Calculated properties

Compound, Space group, Functional, Ratio of the second-greatest to the greatest of the three principal plasma energies, Share of sunlight that a flat surface absorbs [%], Transmittance of daylight through a film 200 nm thick [%], Plasmonic quality −ε1/ε2 at 555 nm, Reflectance at 555 nm [%], Contrast of the reflectance between polarisations at 555 nm [points]
Al20Si4P15, I-4m2, r2SCAN meta-GGA, 1, 72, 9, 0.00, 30, 5